CH2CCHCCH(ads) on CoAl(110) with Al/Co termination was studied in RPBE//rev-vdW-DF2 (remark: the same calculation in rev-vdW-DF2 missed its lab check), where its adsorption energy (negative values indicate binding) equals -3.01 eV and its ΔE_form (ref. CH4(g) and H2(g)) equals 6.64 eV.